Calculated properties

HSE gives B1 YN (temperature: 300) a largest eigenvalue of the κ_l tensor at 300 K (HSE06 + BTE) of 21.26 W m-1 K-1, a HSE06-BTE average κ_lat at 300 K with no isotope scattering of 21.26 W m-1 K-1, a fraction of the scattering of heat-carrying phonons arising from four-phonon (4ph) processes in an HSE06 Boltzmann transport calculation at 300 K of 8.2 %, a phonon mean-free-path at a normalised accumulated thermal conductivity of 0.5 at 300 K (Peierls–Boltzmann equation, HSE06) of 36.2 nm, an a-axis lattice thermal conductivity at 300 K (BTE, HSE06) of 21.26 W m-1 K-1 and a lattice contribution to the thermal conductivity along b at 300 K (Boltzmann transport, HSE06 hybrid functional) of 21.26 W m-1 K-1. HSE gives ScGa₂RhO₆ in R3̄m, #166 (temperature: 300) a largest eigenvalue of the κ_l tensor at 300 K (HSE06 + BTE) of 30.88 W m-1 K-1, a HSE06-BTE average κ_lat at 300 K with no isotope scattering of 25.53 W m-1 K-1, a fraction of the scattering of heat-carrying phonons arising from four-phonon (4ph) processes in an HSE06 Boltzmann transport calculation at 300 K of 5.6 %, a phonon mean-free-path at a normalised accumulated thermal conductivity of 0.5 at 300 K (Peierls–Boltzmann equation, HSE06) of 44.7 nm, an a-axis lattice thermal conductivity at 300 K (BTE, HSE06) of 30.88 W m-1 K-1 and a lattice contribution to the thermal conductivity along b at 300 K (Boltzmann transport, HSE06 hybrid functional) of 30.88 W m-1 K-1. HSE predicts that Be2SeS in P-4m2 has a largest eigenvalue of the κ_l tensor at 300 K (HSE06 + BTE) of 92.93 W m-1 K-1. HSE gives Ga₂GeO₅ in P2/m, #10 a largest eigenvalue of the κ_l tensor at 300 K (HSE06 + BTE) of 21.85 W m-1 K-1.